DFT results

Within ωB97M-V//ωB97X-D3(BJ), the gas-phase dissociative ionization e⁻ + HNMe2 → NMe2 + H⁺ + 2 e⁻ (parent molecule: dimethylamine) is found to have a thermodynamic threshold energy at 0 K of 17.37 eV.

the gas-phase dissociative electron attachment e⁻ + Y(EtCp)3 → Y(EtCp)2 + EtCp⁻ was studied in ωB97M-V//ωB97X-D3(BJ) (remark: not checked against measurements), where its thermodynamic threshold energy at 0 K equals 2.49 eV.

the gas-phase electron-impact dissociative ionization e + BOCl2 → BOCl⁺ + Cl + 2e was studied in r²SCAN-D4//ωB97X-D3(BJ) (remark: not checked against measurements), where its thermodynamic threshold energy at 0 K equals 13.55 eV.

Within ωB97M-V//ωB97X-D3(BJ), the gas-phase dissociative electron attachment e⁻ + AsO2Cl → AsOCl + O⁻ (remark: not checked against measurements) is found to have a thermodynamic threshold energy at 0 K of 1.19 eV.

the gas-phase dissociative electron attachment e⁻ + ZrF(NMe2) → ZrF + NMe2⁻ was studied in r²SCAN-D4//ωB97X-D3(BJ) (remark: not checked against measurements; a ground state's spin is unsure), where its thermodynamic threshold energy at 0 K equals 3.45 eV.

the gas-phase dissociative ionization e⁻ + GaCl3(SMe2) → GaCl2(SMe2)⁺ + Cl + 2 e⁻ was studied in PBE0-D3(BJ)//ωB97X-D3(BJ) (remark: not checked against measurements), where its thermodynamic threshold energy at 0 K equals 10.81 eV.

the gas-phase dissociative ionization e⁻ + SnF4(NCMe) → SnF4⁺ + MeCN + 2 e⁻ (NCMe: acetonitrile) was studied in B2GP-PLYP-D3(BJ)//ωB97X-D3(BJ) (remark: not checked against measurements), where its thermodynamic threshold energy at 0 K equals 15.03 eV.

Within CCSD(T)//ωB97X-D3(BJ), the gas-phase DEA reaction TeOCl2 + e⁻ → TeCl2⁻ + O (remark: not checked against measurements) is found to have a thermodynamic threshold energy at 0 K of 1.15 eV.

the gas-phase DEA reaction SiFClBr + e⁻ → SiFBr⁻ + Cl was studied in B2GP-PLYP-D3(BJ)//ωB97X-D3(BJ) (remark: not checked against measurements), where its thermodynamic threshold energy at 0 K equals 1.86 eV.

the gas-phase dissociative ionization e⁻ + GeHMeCl → GeHCl + CH3⁺ + 2 e⁻ was studied in ωB97M-V//ωB97X-D3(BJ) (remark: not checked against measurements), where its thermodynamic threshold energy at 0 K equals 11.45 eV.

the gas-phase dissociative electron attachment e⁻ + InMe(iBu) → InMe⁻ + iBu was studied in CCSD(T)//ωB97X-D3(BJ) (remark: not checked against measurements), where its thermodynamic threshold energy at 0 K equals 0.79 eV.

Within r²SCAN-D4//ωB97X-D3(BJ), gas-phase dissociative attachment (e + Ir(CO)(NH3) → NH3 + Ir(CO)⁻) (remark: not checked against measurements; includes a large, rough spin-orbit shift) is found to have a thermodynamic threshold energy at 0 K of 0.53 eV.

Within ωB97M-V//ωB97X-D3(BJ), the gas-phase ion-pair formation e⁻ + InF3(NCMe) → InF2(NCMe)⁺ + F⁻ + e⁻ (NCMe: acetonitrile) (remark: not checked against measurements) is found to have a thermodynamic threshold energy at 0 K of 8.56 eV.

Within PBE0-D3(BJ)//ωB97X-D3(BJ), the reaction CHClBr2(g) + e⁻ → CClBr2⁺(g) + H⁻(g) + e⁻ (remark: not checked against measurements) is found to have a thermodynamic threshold energy at 0 K of 11.08 eV.

the reaction MoFCl3(g) + e⁻ → MoCl3⁺(g) + F⁻(g) + e⁻ was studied in B2GP-PLYP-D3(BJ)//ωB97X-D3(BJ) (remark: not checked against measurements), where its thermodynamic threshold energy at 0 K equals 10.16 eV.

the gas-phase electron-impact dissociative ionization e + WClBr3 → WClBr2⁺ + Br + 2e was studied in B2GP-PLYP-D3(BJ)//ωB97X-D3(BJ) (remark: not checked against measurements; a ground state's spin is unsure), where its thermodynamic threshold energy at 0 K equals 11.35 eV.